Computed values

[HISS] Al1 Bi1 O6 Sr2(100) surface in I4/m, no. 87, slab thickness = 11.1 Å: computed minimum direct band gap = 2.435 eV
[BEEF-vdW] Co4 Pd1 Ti5 in P4/mmm, no. 123, ruthenium at the cobalt position (13-fold site), on 1 of 16 sublattice sites: average DOS within approximately ±0.4 eV of the Fermi level = 1.080 states/eV per atom, spin polarisation near the Fermi level = 19.80 %, highest spin magnetic moment among all atomic sites = 0.945 μ_B
[r²SCAN+SOC] Cu1 Pd8(110) surface in I4/mmm, no. 139, slab thickness = 11.5 Å: electron work function = 5.07 eV
[BLYP] C5 Hf5 N1 Ti1 in P2/m, no. 10, neutral hydrogen at an interstitial site, 24-atom supercell: average DOS within approximately ±0.4 eV of the Fermi level = 0.180 states/eV per atom
[SCAN+rVV10] HfVW2O10 in Cm (remark: doubtful: it includes the strain energy of another functional's geometry): mixing energy relative to VWO5 and HfWO5 in the Cm structure = 14.62 meV/atom
[GGA-PBEsol] Mg2Pt3Al in Cmmm: average DOS within approximately ±0.4 eV of the Fermi level = 0.236 states/eV per atom, Hill shear modulus = 78.17 GPa, VRH-averaged elastic modulus E = 200.7 GPa, Poisson's ratio (Voigt–Reuss–Hill average) = 0.283, polycrystalline longitudinal sound velocity = 4.599 km/s, polycrystalline shear wave velocity = 2.528 km/s
[GGA-PBEsol] ordered Cs0.5Rb0.5Na2Ag3P2 in P2/m, no. 10: hole effective mass (harmonic mean over directions) = 0.213 mₑ, mixing energy relative to RbNa2Ag3P2 and CsNa2Ag3P2 in the R-3m structure = 0.663 meV/atom
[HSE06 hybrid DFT] ordered KAlSe1.5S0.5 in P1, no. 1: median energy of optical transitions = 7.705 eV, mixing energy relative to KAlS2 and KAlSe2 in the C2/c structure = 1.308 meV/atom